DFT results

According to r²SCAN+rVV10 shifted to the HSE06 gap, UCa2K3Te6 in C2/m has a calculated blueshift of the absorption onset from the bandgap of 0.06 eV, a direct-transition absorption onset at α = 10 × 10⁴ cm⁻¹ of 1.77 eV, a direct absorption coefficient at 589 nm of 9.7 per μm and a photovoltaic efficiency limit of a 0.5 μm film from direct optical transitions of 28.5 %. According to r²SCAN shifted to the HSE06 gap, LaPr2N3 in Immm (remark: 4f levels left out) has a calculated blueshift of the absorption onset from the bandgap of 0.00 eV, a direct-transition absorption onset at α = 10 × 10⁴ cm⁻¹ of 0.78 eV, a direct absorption coefficient at 589 nm of 22 per μm and a photovoltaic efficiency limit of a 0.5 μm film from direct optical transitions of 22.5 %. According to r²SCAN+rVV10 shifted to the HSE06 gap, NpNaKSe3 in P2_1/m has a calculated blueshift of the absorption onset from the bandgap of 0.17 eV, a direct-transition absorption onset at α = 10 × 10⁴ cm⁻¹ of 2.61 eV, a direct absorption coefficient at 589 nm of 2.4 per μm and a photovoltaic efficiency limit of a 0.5 μm film from direct optical transitions of 22.4 %. At the r²SCAN+U shifted to the HSE06 gap level, Cr2Ca3O7 in Cmc2_1 shows a calculated blueshift of the absorption onset from the bandgap of 0.05 eV, a direct-transition absorption onset at α = 10 × 10⁴ cm⁻¹ of 2.72 eV, a direct absorption coefficient at 589 nm of 0.00 per μm and a photovoltaic efficiency limit of a 0.5 μm film from direct optical transitions of 11.9 %. At the r²SCAN shifted to the HSE06 gap level, GaLi3As2 in Ibam shows a calculated blueshift of the absorption onset from the bandgap of 1.39 eV, a direct-transition absorption onset at α = 10 × 10⁴ cm⁻¹ of 2.37 eV, a direct absorption coefficient at 589 nm of 1.3 per μm and a photovoltaic efficiency limit of a 0.5 μm film from direct optical transitions of 5.8 %. At the r²SCAN+rVV10 shifted to the HSE06 gap level, Sn2BaO3 in Pca2_1 shows a calculated blueshift of the absorption onset from the bandgap of 0.11 eV, a direct-transition absorption onset at α = 10 × 10⁴ cm⁻¹ of 2.44 eV, a direct absorption coefficient at 589 nm of 5.4 per μm and a photovoltaic efficiency limit of a 0.5 μm film from direct optical transitions of 21.9 %. According to r²SCAN shifted to the HSE06 gap, Bi2LuO4Cl in P4/mmm has a calculated blueshift of the absorption onset from the bandgap of 0.44 eV, a direct-transition absorption onset at α = 10 × 10⁴ cm⁻¹ of 4.65 eV, a direct absorption coefficient at 589 nm of 0.00 per μm and a photovoltaic efficiency limit of a 0.5 μm film from direct optical transitions of 4.6 %. At the r²SCAN+rVV10 shifted to the HSE06 gap level, Ir2SnS5 in P2/m shows a calculated blueshift of the absorption onset from the bandgap of 0.17 eV, a direct-transition absorption onset at α = 10 × 10⁴ cm⁻¹ of 2.56 eV, a direct absorption coefficient at 589 nm of 2.6 per μm and a photovoltaic efficiency limit of a 0.5 μm film from direct optical transitions of 21.7 %. According to r²SCAN+rVV10 shifted to the HSE06 gap, C13H12BF2N3 in P-1 has a calculated blueshift of the absorption onset from the bandgap of 0.12 eV, a direct-transition absorption onset at α = 10 × 10⁴ cm⁻¹ of 2.75 eV, a direct absorption coefficient at 589 nm of 0.00 per μm and a photovoltaic efficiency limit of a 0.5 μm film from direct optical transitions of 7.4 %. At the r²SCAN+rVV10 shifted to the HSE06 gap level, U2CeTl3Se6 in C2/m shows a calculated blueshift of the absorption onset from the bandgap of 0.04 eV, a direct-transition absorption onset at α = 10 × 10⁴ cm⁻¹ of 1.62 eV, a direct absorption coefficient at 589 nm of 16 per μm and a photovoltaic efficiency limit of a 0.5 μm film from direct optical transitions of 31.5 %. At the r²SCAN+rVV10 shifted to the HSE06 gap level, SnAuBiTe3 in P2_1/m shows a calculated blueshift of the absorption onset from the bandgap of 0.33 eV, a direct-transition absorption onset at α = 10 × 10⁴ cm⁻¹ of 1.45 eV, a direct absorption coefficient at 589 nm of 81 per μm and a photovoltaic efficiency limit of a 0.5 μm film from direct optical transitions of 21.4 %. At the r²SCAN+rVV10 shifted to the HSE06 gap level, ZrSrBaS4 in I4mm shows a calculated blueshift of the absorption onset from the bandgap of 0.48 eV, a direct-transition absorption onset at α = 10 × 10⁴ cm⁻¹ of 2.67 eV, a direct absorption coefficient at 589 nm of 0.84 per μm and a photovoltaic efficiency limit of a 0.5 μm film from direct optical transitions of 16.6 %.